Task: estimate the r2SCAN meta-GGA result for TiSi (space group No. 62) (under +2.4% of biaxial strain in the (100) plane).
Answer: density of states within about 0.4 eV of the Fermi level 0.389 states/eV per atom

Q: What does r²SCAN+rVV10 give for Hf5NbC6 (space group No. 164)?
A: The density of states within about 0.4 eV of the Fermi level is 0.186 states/eV per atom.

Task: estimate the optB88-vdW result for substitutional Pb on the Tl site in NaTlIn2C2 (space group No. 187) (1 in 4).
Answer: density of states within about 0.4 eV of the Fermi level 0.279 states/eV per atom

Q: What does r2SCAN meta-GGA give for substitutional Si on the Ge site in LaCu2Ge2 (space group No. 139) (25% Si)?
A: The density of states within about 0.4 eV of the Fermi level is 0.271 states/eV per atom.

Task: estimate the DFT-LDA result for substitutional Mg on the Ag site (site 3 of 3) in dyscrasite (Ag3Sb) (space group No. 25) (1 in 24).
Answer: density of states within about 0.4 eV of the Fermi level 0.263 states/eV per atom

Task: estimate the AM05 result for a neutral W vacancy (site 1 of 7) in TaW7N8 (space group Pm) (32-atom cell).
Answer: density of states within about 0.4 eV of the Fermi level 0.374 states/eV per atom

Q: What does GFN1-xTB (tight binding) give for a neutral Ge vacancy in diamond-cubic Ge (space group Fd-3m) (32-atom cell)?
A: The density of states within about 0.4 eV of the Fermi level is 0.296 states/eV per atom.

Q: What does revPBE give for substitutional C on the N site in delta′-Ti2N (25% C)?
A: The density of states within about 0.4 eV of the Fermi level is 0.504 states/eV per atom.

Task: estimate the PW91 result for substitutional Fe on the Mo site in TaMoS2Se2 (space group No. 187) (under -3% of biaxial strain in the (0001) plane (on the ordered crystal's own axes), 1 in 4).
Answer: density of states within about 0.4 eV of the Fermi level 0.622 states/eV per atom, spin polarisation near the Fermi level 10.57 %, net spin moment of the cell 1.415 μB and largest spin moment on one atom 1.401 μB

Q: What does rev-vdW-DF2 give for substitutional Nb on the Al site in B2 AlRu (space group No. 221) (6.25% Nb)?
A: The density of states within about 0.4 eV of the Fermi level is 0.696 states/eV per atom.

Task: estimate the DFT (PBEsol) result for a neutral N interstitial in Pt2Sn3 (space group No. 194) (30-atom cell).
Answer: density of states within about 0.4 eV of the Fermi level 0.324 states/eV per atom

Q: What does DFT (PBEsol) give for AlZrNi2In (space group No. 65) (remark: doubtful: the average over energy may be far from the value at the Fermi level itself, and can even change the other way)?
A: The density of states within about 0.4 eV of the Fermi level is 0.617 states/eV per atom.

Task: estimate the DFT (PBEsol) result for cubic CoZrF6 (space group No. 225).
Answer: density of states within about 0.4 eV of the Fermi level 0.510 states/eV per atom, spin polarisation near the Fermi level -100 % and largest spin moment on one atom 2.562 μB

Task: estimate the DFT (PBEsol) result for Si7C4Ge3 (space group No. 44).
Answer: density of states within about 0.4 eV of the Fermi level 0.166 states/eV per atom

Task: estimate the DFT-LDA result for substitutional Al on the Ni site in FeCoPtNi (space group No. 47) (25% Al).
Answer: density of states within about 0.4 eV of the Fermi level 0.992 states/eV per atom, spin polarisation near the Fermi level -40.26 %, net spin moment of the cell 19.91 μB and largest spin moment on one atom 2.723 μB

Q: What does DFT (PBE) give for Pd4ZrSi (space group No. 174)?
A: The density of states within about 0.4 eV of the Fermi level is 0.414 states/eV per atom.